Simulation summary

## monoclinic Rb2AgCl7 in C2/m
r²SCAN+rVV10 results
calculated maximum gap around the Fermi energy: 1.495 eV
calculated electronic gap between occupied and empty levels: 0.765 eV

## tetragonal Sc6InAlN8 in P-42m
PBE0-1/3 results
calculated maximum gap around the Fermi energy: 4.753 eV
calculated electronic gap between occupied and empty levels: 4.753 eV

## Pb5ZnS5Te in P1
HSE06 results
calculated maximum gap around the Fermi energy: 1.488 eV
calculated electronic gap between occupied and empty levels: 1.488 eV

## monoclinic GaNbO4 (gallium niobate) in C2/m, substitutional selenium on the oxygen site (site 1 of 4), 1 of 24 replaced
r²SCAN results
calculated maximum gap around the Fermi energy: 2.323 eV
calculated electronic gap between occupied and empty levels: 2.323 eV